When fcc Rh(100) under a thin melt-quenched SiOCH layer (layer of 47 atoms per nm², mean of 2 samples, 116 Å² surface cell) is calculated with r²SCAN (remark: a learned potential made the layer), the mean Rh-C bond length between added atoms and the substrate is 2.09 Å, the mean Rh-H bond length between added atoms and the substrate is 1.88 Å, the mean Rh-O bond length between added atoms and the substrate is 2.19 Å and the mean Rh-Si bond length between added atoms and the substrate is 2.41 Å.